B2GP-PLYP-D3(BJ)//ωB97X-D3(BJ) predicts that the gas-phase dissociative electron attachment e⁻ + SnMe3(NC4H8) → SnMe3 + NC4H8⁻ (ligand: pyrrolidino) (remark: not checked against measurements) has a thermochemical threshold Eth(0 K) of 2.22 eV.
B2GP-PLYP-D3(BJ)//ωB97X-D3(BJ) predicts that the gas-phase dissociative ionization e⁻ + VO(OiPr)3 → VO(OiPr)2⁺ + OiPr + 2 e⁻ (remark: not checked against measurements) has a thermochemical threshold Eth(0 K) of 11.38 eV.
ωB97M-V//ωB97X-D3(BJ) predicts that the gas-phase dissociative ionization e⁻ + B(CH2Ph)Cl2 → BCl2⁺ + CH2Ph + 2 e⁻ (remark: not checked against measurements) has a thermochemical threshold Eth(0 K) of 11.24 eV.
r2SCAN-D4//ωB97X-D3(BJ) predicts that the gas-phase dissociative electron attachment e⁻ + Sn(allyl)Cl3 → Sn(allyl)Cl2⁻ + Cl (remark: not checked against measurements) has a thermochemical threshold Eth(0 K) of 0.42 eV.
B2GP-PLYP-D3(BJ)//ωB97X-D3(BJ) gives the gas-phase dissociative ionization e⁻ + MoF5(NCO) → MoF4(NCO)⁺ + F + 2 e⁻ (remark: not checked against measurements) a thermochemical threshold Eth(0 K) of 12.86 eV.
CCSD(T)//ωB97X-D3(BJ) predicts that the gas-phase dissociative electron attachment e⁻ + InMeBr2 → InBr2⁻ + CH3 (remark: not checked against measurements) has a thermochemical threshold Eth(0 K) of -0.75 eV.
ωB97M-V//ωB97X-D3(BJ) predicts that dissociative electron ionisation of an isolated SiHClI molecule giving neutral SiClI, H⁺ and 2 outgoing electrons (remark: not checked against measurements) has a thermochemical threshold Eth(0 K) of 15.38 eV.
ωB97M-V//ωB97X-D3(BJ) gives the gas-phase electron–Nb(O)H2 collision process yielding the Nb(O)H⁺ fragment ion, a neutral H atom and 2 free electrons (remark: not checked against measurements) a thermochemical threshold Eth(0 K) of 10.45 eV.
ωB97M-V//ωB97X-D3(BJ) gives dissociative electron ionisation of an isolated RhOBr molecule giving neutral RhBr, O⁺ and 2 outgoing electrons (remark: not checked against measurements) a thermochemical threshold Eth(0 K) of 17.27 eV.
B2GP-PLYP-D3(BJ)//ωB97X-D3(BJ) gives the gas-phase dissociative electron attachment e⁻ + P2H4 → PH2PH⁻ + H (parent molecule: diphosphane) (remark: not checked against measurements) a thermochemical threshold Eth(0 K) of 1.76 eV.
ωB97M-V//ωB97X-D3(BJ) gives the gas-phase DEA reaction PO2H + e⁻ → PO2⁻ + H (remark: not checked against measurements) a thermochemical threshold Eth(0 K) of -0.01 eV.
r2SCAN-D4//ωB97X-D3(BJ) predicts that the gas-phase dissociative electron attachment e⁻ + AgH → Ag⁻ + H (remark: not checked against measurements) has a thermochemical threshold Eth(0 K) of 1.11 eV.
r2SCAN-D4//ωB97X-D3(BJ) predicts that the gas-phase dissociative ionization e⁻ + hfac → CF3C(O)CHCO + CF3⁺ + 2 e⁻ (parent molecule: the neutral radical of the hexafluoroacetylacetonato ligand) (remark: not checked against measurements) has a thermochemical threshold Eth(0 K) of 9.98 eV.
PBE0-D3(BJ)//ωB97X-D3(BJ) predicts that dissociative electron capture by gaseous AlHF2 to give AlF2 + H⁻ (remark: not checked against measurements) has a thermochemical threshold Eth(0 K) of 2.85 eV.
PBE0-D3(BJ)//ωB97X-D3(BJ) predicts that the gas-phase dissociative ionization e⁻ + COBr → CO + Br⁺ + 2 e⁻ (remark: not checked against measurements) has a thermochemical threshold Eth(0 K) of 11.97 eV.
B2GP-PLYP-D3(BJ)//ωB97X-D3(BJ) predicts that the gas-phase dissociative ionization e⁻ + ZnMe(iBu) → ZnMe⁺ + iBu + 2 e⁻ (remark: not checked against measurements) has a thermochemical threshold Eth(0 K) of 10.18 eV.